Computed values

| formula | space group | theory | remark | formation energy from the elements [eV per atom] | experiment |
|---|---|---|---|---|---|
| Hf2PSe | R3m, #160 | DFT (PBEsol) | - | -1.25 | - |
| Sn2GeS2Se4 | C2/m, #12 | r2SCAN+D3(BJ)-ATM | - | -0.38 | - |
| Nb4Ru5Ir | P-1, #2 | DFT-LDA | doubtful: it includes the strain energy of another functional's geometry | -0.22 | - |
| PdNi2Zn3 | P4/mmm, #123 | r2SCAN meta-GGA | - | -0.35 | - |
| YAu4 | C2/m, #12 | r2SCAN meta-GGA | - | -0.63 | - |
| PbO (lead(II) oxide) | P2_12_12_1, #19 | MACE-MPA-0 (machine-learned potential) | - | -1.19 | PbO (litharge, tetragonal, B10 type, P4/nmm): formation enthalpy = -219.2 kJ/mol (298 K) |
| Zr5Ti3Co2Ag6 | I4mm, #107 | r2SCAN+rVV10 | doubtful: it includes the strain energy of another functional's geometry | -0.05 | - |
| FrK2H3 | P-3m1 | HSE06 hybrid DFT | - | -0.16 | - |